Calculated properties

When CoPd17Si9 (space group Amm2) is calculated with DFT-r2SCAN, the ρ is 9.28 g cm⁻³, the E_compound − E_competing phases is 26 meV/atom, the crystal binding energy relative to isolated atoms is 4.95 eV per atom and the density of states at the Fermi energy is 0.17 per eV per atom. When beta-InSe (space group P63/mmc) is calculated with r2SCAN+rVV10, the ρ is 5.44 g cm⁻³, the E_compound − E_competing phases is -41 meV/atom and the crystal binding energy relative to isolated atoms is 3.33 eV per atom. Measurements on it find a density of 5.55 g/cm³ (hexagonal). When BiGeNbSe6 (space group P-1) is calculated with r2SCAN+rVV10, the ρ is 5.90 g cm⁻³, the E_compound − E_competing phases is 18 meV/atom, the crystal binding energy relative to isolated atoms is 3.84 eV per atom and the density of states at the Fermi energy is 0.06 per eV per atom. When MgGa2GeO6 (space group P2/c, #13) is calculated with DFT-r2SCAN, the ρ is 5.18 g cm⁻³, the E_compound − E_competing phases is 2 meV/atom and the crystal binding energy relative to isolated atoms is 5.05 eV per atom. We ran DFT-r2SCAN on CaFeTe2 (space group R-3m, #166) and found that its ρ is 5.32 g cm⁻³ and its crystal binding energy relative to isolated atoms is 3.63 eV per atom. When NiScF7 (space group Imma, #74) is calculated with DFT-r2SCAN, the ρ is 3.27 g cm⁻³, the E_compound − E_competing phases is 20 meV/atom and the crystal binding energy relative to isolated atoms is 4.37 eV per atom. When Al2Si (space group Imma, #74) is calculated with DFT-r2SCAN, the ρ is 2.60 g cm⁻³, the E_compound − E_competing phases is 54 meV/atom, the crystal binding energy relative to isolated atoms is 3.90 eV per atom and the density of states at the Fermi energy is 0.26 per eV per atom. We ran DFT-r2SCAN on CaCdVO3Te (space group P21) and found that its ρ is 5.05 g cm⁻³, its E_compound − E_competing phases is 78 meV/atom, its crystal binding energy relative to isolated atoms is 4.90 eV per atom and its density of states at the Fermi energy is 0.09 per eV per atom. When In4As2Se3 (space group P3m1, #156) is calculated with r2SCAN+rVV10, the ρ is 5.67 g cm⁻³, the E_compound − E_competing phases is 22 meV/atom and the crystal binding energy relative to isolated atoms is 3.27 eV per atom. When Hf12Re3Ir49 (space group Fm-3m) is calculated with DFT-r2SCAN, the ρ is 20.87 g cm⁻³, the E_compound − E_competing phases is -3 meV/atom, the crystal binding energy relative to isolated atoms is 7.68 eV per atom and the density of states at the Fermi energy is 0.45 per eV per atom. When V5SiO12 (space group P2/m, #10) is calculated with r2SCAN+U, the ρ is 4.63 g cm⁻³ and the E_compound − E_competing phases is 56 meV/atom. We ran r2SCAN+rVV10 on Bi2ZrSnS6 (space group P21/m, #11) and found that its ρ is 5.38 g cm⁻³, its E_compound − E_competing phases is 64 meV/atom and its crystal binding energy relative to isolated atoms is 4.11 eV per atom. We ran r2SCAN+U+rVV10 on ferric iodide (space group Fd-3m, #227) and found that its ρ is 3.84 g cm⁻³ and its E_compound − E_competing phases is 222 meV/atom. When FeB-type TiSi (space group Pnma) is calculated with DFT-PBEsol, the ρ is 4.35 g cm⁻³, the E_compound − E_competing phases is -36 meV/atom and the density of states at the Fermi energy is 0.26 per eV per atom. Experiment gives it a density of 4.24 g/cm³ (yeite, FeB type, single crystal, calculated from EBSD cell and empirical formula). When RuIrTaSe6 (space group C2/m, #12) is calculated with r2SCAN+rVV10, the ρ is 8.09 g cm⁻³, the E_compound − E_competing phases is 50 meV/atom and the crystal binding energy relative to isolated atoms is 4.95 eV per atom. We ran DFT-r2SCAN on LiTmTa5 (space group P63/mmc, #194) and found that its ρ is 13.73 g cm⁻³, its E_compound − E_competing phases is 296 meV/atom and its density of states at the Fermi energy is 0.76 per eV per atom. We ran r2SCAN+U on TiGeMoO6 (space group P-421m) and found that its ρ is 5.52 g cm⁻³, its E_compound − E_competing phases is 30 meV/atom and its density of states at the Fermi energy is 0.02 per eV per atom. We ran DFT-r2SCAN on La4Zn5P (space group P2/m) and found that its ρ is 6.18 g cm⁻³, its E_compound − E_competing phases is 38 meV/atom, its crystal binding energy relative to isolated atoms is 3.28 eV per atom and its density of states at the Fermi energy is 0.80 per eV per atom. We ran DFT-r2SCAN on Zr4MnBi2 (space group I4/mcm) and found that its ρ is 8.32 g cm⁻³, its E_compound − E_competing phases is -31 meV/atom, its crystal binding energy relative to isolated atoms is 4.77 eV per atom and its density of states at the Fermi energy is 0.41 per eV per atom. We ran DFT-r2SCAN on MgInSiN3 (space group C2221, #20) and found that its ρ is 4.80 g cm⁻³, its E_compound − E_competing phases is 98 meV/atom and its crystal binding energy relative to isolated atoms is 4.70 eV per atom. We ran optB86b-vdW on Zn2ScAlS5 (space group P3m1) and found that its ρ is 3.35 g cm⁻³. We ran r2SCAN+rVV10 on La2CuScS5 (space group Cmc21, #36) (spin polarisation off) and found that its ρ is 4.82 g cm⁻³ and its crystal binding energy relative to isolated atoms is 5.68 eV per atom. When Mn2CoSi3 (space group P63/mcm, #193) is calculated with DFT-r2SCAN, the ρ is 5.85 g cm⁻³, the E_compound − E_competing phases is 157 meV/atom, the crystal binding energy relative to isolated atoms is 4.44 eV per atom and the density of states at the Fermi energy is 0.46 per eV per atom. When SbTe3 (space group C2, #5) is calculated with r2SCAN+rVV10, the ρ is 6.46 g cm⁻³, the E_compound − E_competing phases is 31 meV/atom and the crystal binding energy relative to isolated atoms is 2.63 eV per atom.